Q: What does r²SCAN ΔSCF on r²SCAN+rVV10 geometries give for a Mo atom (in ClMoO2; bonded to 2 O and Cl, and to 2 O of the surface) of the adsorbed product of the step O-H* + MoO2Cl2 → O-MoO2Cl* + HCl on OH/H-terminated Ge(100)-(2×1) (one of each per dimer, all OH on the same side of the dimer row) (coverage 0.78 per nm²) (remark: its lab check passed, but had no case like this; its calibration, in a metal, may not carry over; the product may have lower forms; less sure, as electrons probably drifted into a level that the hole pulls down; functionals disagree widely; less sure for a transition metal in a compound)?
A: The binding energy Eb of the molybdenum 3d5/2 level with respect to the vacuum level of the surface without adsorbates (calibrated to one measured line) is 236.58 eV.

Q: What does RPBE give for Au at the coincidence interface of Cu(111) with β-Si3N4(0001) (one solute atom per 0.50 nm², matched at 9:1 surface cells, rotated by 0°, Si3N4 strained by -0.3% and -0.3%) (remark: the same calculation in r2SCAN missed its lab check; an idealized interface, with no sites tried inside the Si3N4; the conductor would break within itself first; the fracture surfaces are metastable)?
A: The ΔW_sep per solute atom (Rice-Wang), solute on the Cu fracture surface, negative for embrittlement is -0.44 eV.

Task: estimate the r²SCAN + Landauer transport result for Ti at the (10-11)[1-210] symmetric tilt grain boundary in hcp Ru (substituting for Ru, 1.52 solute atoms per nm²) (remark: this method missed its lab check on pure metals' clean boundaries; may not be converged).
Answer: ΔγGB (specific resistance change from the clean GB) 0.1 fΩ m², areal resistance 0.385 fΩ m², mean reflection coefficient for electrons 38.5 % and Landauer conductance divided by cross-sectional area 1.000 ×10¹⁵ S/m²

Task: estimate the PBEsol on HSE06 geometries result for the model's only O atom bonded to three Al and one Hf in the amorphous Al2O3 in a stack of orthorhombic-phase (100) HfO₂ on top of a-Al₂O₃ (remark: atoms' shifts narrowly missed their lab check; one small model of the interface; the band offset between the layers probably has the wrong sign).
Answer: initial-state O 1s binding-energy shift (relative to the mean line inside the orthorhombic HfO2) 0.11 eV

Task: estimate the harmonic transition-state theory on RPBE//rev-vdW-DF2 result for surface decomposition of SiBr₂N(CH₃)₂* to SiBrN(CH₃)₂* + Br* on the Si termination of TaSi₂(101̄2).
Answer: log10 of the forward rate constant in s⁻¹ at 200 °C 9.5, log10 of the forward rate constant in s⁻¹ at 300 °C 10.1, log10 of the forward rate constant in s⁻¹ at 400 °C 10.5 and log10 of the backward rate constant in site⁻¹ s⁻¹ at 300 °C and unit coverages 8.0

Q: What does r²SCAN-D4//ωB97X-D3(BJ) give for the gas-phase dissociative ionization e⁻ + Zn(OH)(iPr-amd) → Zn(OH)⁺ + iPr-amd + 2 e⁻ (iPr-amd: N,N'-diisopropylacetamidinato) (remark: not checked against measurements)?
A: The Eth (thermochemical, 0 K) is 12.39 eV.

Q: What does RPBE//r²SCAN+rVV10 give for the reaction O-H* + O-Zr(C5H5)(NMe2)2* → (O)2Zr(C5H5)(NMe2)* + HNMe2 (later ligand exchange; following O-H* + ZrCp(NMe2)3 → O-Zr(C5H5)(NMe2)2* + HNMe2; the grafted Zr is bonded to two O of the surface) on hydroxylated (1̄11) surface of monoclinic ZrO₂, bearing 4.5 bridging OH groups per square nanometre (1.33 nm² cell) (remark: r2SCAN+rVV10 missed its lab check on barriers; a higher saddle may lie on the way; may be largely strain)?
A: The Ea is 0.31 eV and the reverse activation barrier measured from the adsorbed final state is 0.74 eV.

Q: What does optB88-vdW//r²SCAN+rVV10 give for the reaction Mo(CO)6 → MoC6O6* (in which the surface's Si-N bond parts) on amorphous Si3N4 with 4.3 F and 4.3 NH per nm² (1.16 nm² cell) (remark: r2SCAN+rVV10 missed its lab check on barriers; its edge-sharing tetrahedra may be unusually reactive; one patch of a glass that a learned potential made; the slab has a lower form)?
A: The Ea from the adsorbed state is 2.08 eV and the transition-state energy relative to the separated reactants is 1.36 eV.

Task: estimate the r²SCAN+rVV10 result for V_O defect in the interface region of a-SiO₂ on a-InGaZnO₄ (0.8 Å into the amorphous InGaZnO4 from interface 1, total charge 0, reaction: among the atoms of the O vacancy + H2, a step that breaks Ga-H, In-O, In-O, In-Si and O-H and forms Ga-H, In-O, In-O and Si-H) (remark: one path at one site in one model; a more direct path may be much lower; not checked against measurements).
Answer: energy of the transition state with respect to the neutral site plus free H₂ 0.79 eV

Q: What does r²SCAN+rVV10 give for a free-standing HfO₂ slab (parent phase: polar orthorhombic Pca21, orientation: (001), cation layers: 2) (polar axis c, with 1 × (F⁻ added on the positive face and O replaced by F on the negative face) per 26 Å² cell, faces named by its polarization as cut) (remark: not checked against measurements; the film left that phase as it relaxed, and what it became depends on the search)?
A: The ECN of cation layer 1 from the P+ surface is 4.8 and the ECN of cation layer 2 from the P+ surface is 5.9.

Task: estimate the rev-vdW-DF2 on r²SCAN+rVV10 geometries result for the reaction C=C + HF → C(F)-CH of one molecule with one C=C bond in a-C:H network whose H atomic fraction is 36% (represented by C₉₆H₅₄) (lowest found in a search over such bonds) (remark: the same calculation in r2SCAN+rVV10 missed its lab check on reaction energies; the glass is a bond-switching model).
Answer: ΔrE relative to the infinitely separated molecule and glass, negative if exoergic -1.16 eV

Task: estimate the ωB97M-V//ωB97X-D3(BJ) result for the gas-phase dissociation W(NtBu)(NMe2)⁻ → W(NMe2) + NtBu⁻ (remark: not checked against measurements; far from the other functionals; a ground state's spin is unsure).
Answer: E_diss at 0 K 6.04 eV

Task: estimate the r²SCAN ΔSCF on r²SCAN+rVV10 geometries result for a Si atom (in Cl2Si; bonded to 2 Cl, and to Co and Si of the surface) of reacted SiHCl3 (split into Cl2Si (on Co and Si), H (on Si) and Cl (on Co and Si)) on bare CoSi2(111), ending in a Si-Co-Si trilayer (coverage 0.91 per nm²) (remark: not checked against measurements; other products may be lower).
Answer: Si 2p3/2 XPS chemical shift with respect to Si bound to H and 3 Cl in gas-phase SiHCl₃, aligned to the vacuum level by adding the adsorbate-free surface's work function -2.99 eV, initial-state part of the Si 2p3/2 shift (relative to Si bonded to H and 3 Cl in gaseous SiHCl3, after adding the adsorbate-free surface's work function) 0.13 eV and final-state (screening) part of the Si 2p3/2 shift (relative to Si bonded to H and 3 Cl in gaseous SiHCl3, after adding the adsorbate-free surface's work function) -3.12 eV

Task: estimate the r²SCAN+rVV10 result for the reaction H(g) + SiH2Cl* → SiH2* + HCl(g) (abstraction by a radical) at a surface C atom at a step's edge on stepped (0001) surface of 4H-SiC (bilayer step height), all other surface sites capped by H (a neighbouring C bears H, 2.62 nm² cell) (remark: not checked against measurements; other bonds change too).
Answer: reaction energy after desorption of the gaseous product, relative to the separated reactants -0.22 eV

Q: What does DFT (r2SCAN) give for Ag at the Mo(110)/TiN(111) coincidence interface with Ti-terminated TiN (substituting on the most open Mo site, one solute atom per 0.98 nm², matched at 14:13 surface cells, rotated by 0.8°, TiN strained by 0.2% and -2.7%) (remark: not checked against measurements; an idealized interface, with no sites tried inside the TiN)?
A: The E_seg relative to a substitutional site in bulk Mo (negative if bound) is -0.59 eV.

Task: estimate the HSE06-D3(BJ)//r²SCAN+rVV10 result for the reaction O-H* + Ru(cymene)(chd) → O-Ru(chd)(cymene·H)* (Ru(cymene)(chd) = (1,3-cyclohexadiene)(p-cymene)ruthenium) on methylated amorphous SiO₂ as a model for SiOCH, with 2.8 Si–CH₃ nm⁻² and 1.4 OH nm⁻² (1.45 nm² cell) (remark: not checked against measurements; one patch of a glass that a learned potential made; the slab may have a lower form).
Answer: energy change of reaction from isolated reactants to adsorbed products -0.14 eV

Q: What does DFT (PBEsol) give for Hᵢ migration in Nb (columbium) (path: the lowest for long-range travel) (remark: this method makes the host too soft in shear; an unconfirmed saddle; this method missed its lab check)?
A: The minimum ∂Em/∂ε_biax over orientations, (110) plane, tensile strain positive is -45 meV/%, the biaxial strain sensitivity of the activation energy for migration, (110) plane, tension positive, signed maximum over orientations is 14 meV/%, the min. dE_m/dε over orientations (uniaxial stress ∥ [100], tensile ε > 0) is -31 meV/% and the max. dE_m/dε over orientations (uniaxial stress ∥ [100], tensile ε > 0) is 15 meV/%.

Task: estimate the rev-vdW-DF2 result for the reaction C2H2* → CHC* + H* on Ni/Si-terminated NiSi(010) (axes b < a < c) (remark: this method missed its lab check).
Answer: transition-state energy relative to the adsorbed reactant 1.46 eV and ETS − E(gas-phase reactant) -1.31 eV

Task: estimate the DFT (r2SCAN) result for a Zn atom (with a share of the trapped electrons; neighbours O at 1.96, 1.99 and 2.11 Å; nearest metal Ga at 2.46 Å; 3.58 Å from the defect) at interstitial H (charge -1; as a hydroxyl; nearest metals In at 2.6 Å, Zn at 2.6 Å, Ga at 2.7 Å, In at 2.7 Å and In at 2.7 Å) in amorphous-phase InGaZnO₄ (remark: such values missed their lab check; a learned potential made the glass; metals trap two of the electrons, and in HSE06 such forms are almost never as stable as charge +1).
Answer: ⁶⁷Zn quadrupolar coupling constant C_Q 17.3 MHz and asymmetry parameter of the nuclear quadrupole interaction 0.17

Task: estimate the transition-state theory on HSE06-D3(BJ)//r²SCAN+rVV10 result for the reaction Ru(CO)3(dmbd·H)* + H2 → RuH(CO)3* + dmbd·H2 on amorphous Ta2O5 with 4.7 OH per nm², carrying the product of O-H* + Ru(dmbd)(CO)3 → O-Ru(CO)3(dmbd·H)* (1.27 nm² cell, gas at 10 Pa) (remark: not checked against measurements; one patch of a glass that a learned potential made; the precursor's own reaction is doubtful; the slab has a lower form).
Answer: Arrhenius activation energy for product desorption into the gas phase at 250 °C 0.93 eV and log10 k_des (k_des in s⁻¹) for the gaseous product at 250 °C 9.2

Task: estimate the r²SCAN ΔSCF on r²SCAN+rVV10 geometries result for an N atom (bonded to 2 C and Si) of intact adsorbed SiH3(NiPr2) on bare (110) face of NiAl (coverage 1.08 per nm²) (remark: not checked against measurements; partly dissociated, with a bond stretched by over 18%).
Answer: N 1s CLS (reference: N bonded to 2 C and Si in SiH₃(NiPr₂) gas, WF of the adsorbate-free surface added) -0.78 eV, initial-state part of the N 1s shift (relative to N bonded to 2 C and Si in gaseous SiH3(NiPr2), after adding the adsorbate-free surface's work function) 1.48 eV and final-state (screening) part of the N 1s shift (relative to N bonded to 2 C and Si in gaseous SiH3(NiPr2), after adding the adsorbate-free surface's work function) -2.26 eV

Q: What does optB88-vdW//rev-vdW-DF2 give for the reaction BHOH* → BOH* + H* on W(110) (remark: the same calculation in rev-vdW-DF2 missed its lab check)?
A: The transition-state energy relative to the adsorbed reactant is 0.19 eV.

Task: estimate the HSE06 (relaxed in HSE06) result for an O vacancy with one H inside, in amorphous InGaO (cation ratio In:Ga = 1:2) (mean over sites) (remark: a learned potential made the glass; not checked against measurements).
Answer: lowest Em for one H jump from metal to metal, charge +1 1.41 eV and min. single-hop energy barrier for hydroxyl formation from H bound to metal, charge state +1 1.28 eV

Q: What does DFT (PBEsol) give for AlN (wurtzite), Li content 2.08% and Ti content 4.17% of cation sites (stress-free, one quasi-random Al45Ti2LiN48 cell) (remark: the same calculation in r2SCAN+rVV10 missed its lab check)?
A: The thickness coupling coefficient kt² is 8.9 %.

Task: estimate the PBE0-D3(BJ)//ωB97X-D3(BJ) result for the reaction of TaI₅ with SiH₄ to form Ta(SiH₃)I₄ and HI in the gas phase (remark: not checked against measurements; the saddle lies below the separated products).
Answer: H(TS) − H(separated reactants) at 298 K on the singlet (S = 0) surface 90.8 kJ/mol

Q: What does rev-vdW-DF2 give for the phase change Ir₄F₂₀ (solid) → Ir₄F₂₀ (gas) (molecular crystal, space group P21/c, 2 formula units per primitive cell, hypothetical packing copied from the Rh analogue) (remark: this method missed its lab check on differences between like compounds; this functional's sublimation energies depend on the pseudopotentials)?
A: The sublimation energy at 0 K without ZPE is 118.9 kJ/mol, the molar sublimation enthalpy Δ_subH_m(298 K) is 114.0 kJ/mol, the rigid-molecule static sublimation energy (in-crystal molecular geometry) is 120.3 kJ/mol and the energy of the gas-phase optimised molecule relative to the isolated molecule in its crystal conformation is -1.4 kJ/mol.

Q: What does RPBE//rev-vdW-DF2 give for C₂H₄ on I/Ir(111) at an I precoverage of 3.9 atoms/nm² (1.03 nm² cell) (remark: the same calculation in rev-vdW-DF2 missed its lab check on clean surfaces)?
A: The adsorption energy ΔE_ads (exothermic negative) is -0.19 eV and the adsorption energy relative to that on the clean surface (positive = destabilized) is 0.42 eV.

Q: What does ωB97M-V/SMD//B3LYP-D4 give for Si-N bond breaking in silicon nitride (modeled by the cluster Si(NH₂)₃-NHSiH₃) by an aqueous etchant of HF plus HCl (3 further explicit waters, etchant at 1 mol/L, its parts already together, associative path) (remark: this method missed its lab check; probably overstates the barrier, as another protonated group would leave first; ωB97M-V's Si-N barriers are far below those from measured etch rates)?
A: The gas-phase electronic component of the free-energy barrier at 25 °C is 83.0 kJ/mol, the continuum solvation contribution to ΔG‡ at 25 °C is -34.4 kJ/mol, the contribution of the zero-point energy change to the free energy of activation at 25 °C is 2.3 kJ/mol, the thermal enthalpy component of the free energy barrier at 25 °C is -3.2 kJ/mol and the −TΔS‡ at 25 °C is 7.2 kJ/mol.

Task: estimate the RPBE result for Pb substituting for Cu at the Σ5 (210)[001] symmetric tilt grain boundary in fcc Cu (one Pb atom per 0.14 nm² of boundary, pulled along its normal at 0 K with the lateral lattice held, 30-site bicrystal 3.6 Å across at its narrowest with boundaries 12 Å apart, strain counted from the clean bicrystal's length, tension positive) (remark: not fully relaxed).
Answer: σn at ε = 21.75% 4.2 GPa, σn at ε = 22.5% 4.5 GPa and σn at ε = 24% 4.6 GPa

Task: estimate the DFT (r2SCAN) result for a Ga atom (neighbours O at 1.82, 1.83 and 1.84 Å; nearest metal Ga at 2.67 Å; 1.9 Å from the defect) with the most spin in its sphere at an O vacancy (charge +1; the missing O was bonded to 2 Ga and 1 Zn; nearest metals Ga at 1.9 Å, Ga at 1.9 Å, Zn at 2.8 Å, Ga at 3.2 Å and Ga at 3.3 Å) in a-In–Ga–Zn–O with cation ratio In:Ga:Zn = 1:3:2 (remark: not checked against measurements; a learned potential made the glass; this method's Ga and In couplings were 30 to 70% too small in two measured radicals; the isotropic part lacks core polarization; this form is never the stable one in HSE06).
Answer: A_iso(⁶⁹Ga) 1019 MHz, ⁶⁹Ga hyperfine tensor principal component with the smallest absolute value 953 MHz, principal value of A(⁶⁹Ga) with the second-largest magnitude 956 MHz and largest-magnitude principal value of the ⁶⁹Ga hyperfine tensor 1147 MHz

Q: What does HSE06 on r²SCAN geometries give for the P63mc phase of ZnO incorporating 2.6×10²¹ B atoms per cm³ in place of 6.25% of its Zn atoms (periodic array of neutral dopants, at the undoped r2SCAN lattice, no spin-orbit coupling) (remark: this method missed its lab check)?
A: The calculated Δ(EC − EV) of the pristine host with the same density n of jellium-compensated electrons is -0.273 eV, the upward shift of the absorption onset energy (pristine host, same electron density, uniform neutralising background) is 1.819 eV, the optical mass m_opt with the donors replaced by host atoms and jellium at the same free-electron count is 0.531 mₑ and the bare plasma frequency ωp of the dopant-free host with equally many electrons in jellium is 2.62 eV.

Q: What does r²SCAN+rVV10 give for Ruddlesden-Popper Sr2TiO4 ((001) film at +2% biaxial strain, space group I4/mmm, the ideal Ruddlesden-Popper cell's axes a ≤ b) (remark: not checked against measurements; functionals disagree on whether it's polar)?
A: The polarization P from ionic displacements and formal charges is 0.0 μC/cm².